Al2SnO5 (Cmcm), on the lattice of Al2TiO5 by HSE06+BSE → n at 589 nm including e–h interaction 1.861